crystal, symmetry, theory, density [g/cm³]
Ta5Fe4P4, I4/m, DFT (r2SCAN), 11.9